Zn₇O₂(AsO₆)(AsO₄) (space group Imma) by DFT-HSE06 -> calculated direct gap Eg^dir 2.67 eV, calculated band gap including spin-orbit coupling 2.66 eV
NaBa₂PuO₆ (space group Fm-3m) by r²SCAN+U -> calculated direct gap Eg^dir 2.36 eV, calculated band gap including spin-orbit coupling 1.77 eV